DFT results

Compound; Symmetry; Method; Remark; Result
cubic NaCaCdAs; #216; PET-OMAD-S (machine-learned potential); -; "isotropic shear modulus μ (Hill approximation) 18.89 GPa; E_VRH 48.24 GPa; second-order elastic constant C11 60.38 GPa; second-order elastic constant C12 23.91 GPa; second-order elastic constant C44 19.34 GPa; VRH Poisson's ratio 0.277"
trigonal Ge3Sn3S4Se2; #156; PET-OMat-S (machine-learned potential); -; "isotropic shear modulus μ (Hill approximation) 17.76 GPa; E_VRH 45.50 GPa; second-order elastic constant C11 74.97 GPa; second-order elastic constant C12 22.38 GPa; second-order elastic constant C13 24.62 GPa; second-order elastic constant C33 36.51 GPa"
tetragonal RuIr; #123; PET-OMAD-S (machine-learned potential); -; "isotropic shear modulus μ (Hill approximation) 255.0 GPa; E_VRH 613.7 GPa; second-order elastic constant C11 706.2 GPa; second-order elastic constant C12 131.7 GPa; second-order elastic constant C13 200.2 GPa; second-order elastic constant C33 625.4 GPa"
tetragonal Cs4RbCuO2S; #123; DFT (PBEsol); -; "isotropic shear modulus μ (Hill approximation) 7.93 GPa; E_VRH 21.33 GPa; second-order elastic constant C11 39.14 GPa; second-order elastic constant C12 10.04 GPa; second-order elastic constant C13 14.95 GPa"
trigonal Hf4In2CO; #164; PET-OMat-S (machine-learned potential); -; "isotropic shear modulus μ (Hill approximation) 61.18 GPa; E_VRH 157.2 GPa; second-order elastic constant C11 199.1 GPa; second-order elastic constant C12 62.20 GPa; second-order elastic constant C13 95.25 GPa; second-order elastic constant C33 197.3 GPa"
LiAsN2; I-42d; PET-MAD-S 1.6 (machine-learned potential); -; "isotropic shear modulus μ (Hill approximation) 65.54 GPa; E_VRH 163.7 GPa; second-order elastic constant C11 178.9 GPa; second-order elastic constant C12 40.39 GPa; second-order elastic constant C13 98.72 GPa; second-order elastic constant C33 152.6 GPa"
monoclinic ordered Ba0.5Ca0.5AgAs0.5P0.5; #12; DFT (PBEsol); -; "isotropic shear modulus μ (Hill approximation) 35.54 GPa; E_VRH 89.12 GPa; highest Γ-point phonon frequency of the simulation cell 273.3 cm^-1; mixing energy relative to BaCaAg2As2 and BaCaAg2P2 in the P-3m1 structure 1.774 meV per atom; VRH Poisson's ratio 0.254; longitudinal acoustic velocity (polycrystalline average) 4.251 km s⁻¹"
triclinic ordered Zn0.75Cd0.25P2; #1; SevenNet-0 (machine-learned potential); -; "isotropic shear modulus μ (Hill approximation) 14.97 GPa; E_VRH 40.69 GPa; highest Γ-point phonon frequency of the simulation cell 359.8 cm^-1; mixing energy relative to CdP2 and ZnP2 in the Pna21 structure 4.187 meV per atom; VRH Poisson's ratio 0.359; longitudinal acoustic velocity (polycrystalline average) 4.314 km s⁻¹"
tetragonal CuZrP2; #129; MACE-MPA-0 (machine-learned potential); -; "isotropic shear modulus μ (Hill approximation) 59.00 GPa; E_VRH 155.3 GPa; second-order elastic constant C11 241.5 GPa; second-order elastic constant C12 99.61 GPa; second-order elastic constant C13 97.55 GPa; second-order elastic constant C33 202.0 GPa"
tetragonal Fe4Pt5; #139; EAM (force field); doubtful: the cell is unstable against strain in DFT; "isotropic shear modulus μ (Hill approximation) 61.59 GPa; E_VRH 169.0 GPa; second-order elastic constant C11 317.2 GPa; second-order elastic constant C12 129.2 GPa; second-order elastic constant C13 198.1 GPa; second-order elastic constant C33 304.6 GPa"
orthorhombic Ba2SnO4; #55; SevenNet-l3i5 (machine-learned potential); -; "isotropic shear modulus μ (Hill approximation) 37.95 GPa; E_VRH 100.2 GPa; VRH Poisson's ratio 0.320; longitudinal acoustic velocity (polycrystalline average) 4.811 km s⁻¹; transverse elastic wave velocity in the polycrystal 2.477 km s⁻¹; Debye temperature from elastic constants 317.8 K"
tetragonal WMnIrRh; #119; PET-OMat-S (machine-learned potential); not the ground state; "isotropic shear modulus μ (Hill approximation) 131.0 GPa; E_VRH 318.6 GPa; second-order elastic constant C11 275.0 GPa; second-order elastic constant C12 95.88 GPa; second-order elastic constant C13 151.8 GPa; second-order elastic constant C33 382.0 GPa"
tetragonal TaTi2Mo5; #139; EAM (force field); -; "isotropic shear modulus μ (Hill approximation) 94.78 GPa; E_VRH 246.9 GPa; second-order elastic constant C11 313.1 GPa; second-order elastic constant C12 155.0 GPa; second-order elastic constant C13 152.2 GPa; second-order elastic constant C33 332.8 GPa"
rhombohedral SrSi2; #166; PET-OMat-S (machine-learned potential); -; "isotropic shear modulus μ (Hill approximation) 41.41 GPa; E_VRH 98.44 GPa; relative energy vs. the I41/amd polymorph 18.61 meV per atom; VRH Poisson's ratio 0.189; longitudinal acoustic velocity (polycrystalline average) 5.744 km s⁻¹; transverse elastic wave velocity in the polycrystal 3.559 km s⁻¹"
TiCuB; Cmcm; MACE-MPA-0 (machine-learned potential); -; "isotropic shear modulus μ (Hill approximation) 89.09 GPa; E_VRH 227.2 GPa; VRH Poisson's ratio 0.275; longitudinal acoustic velocity (polycrystalline average) 6.807 km s⁻¹; transverse elastic wave velocity in the polycrystal 3.793 km s⁻¹; Debye temperature from elastic constants 566.7 K"
YClBr2; C2/m; DFT-LDA; -; "isotropic shear modulus μ (Hill approximation) 5.42 GPa; E_VRH 14.04 GPa; VRH Poisson's ratio 0.294"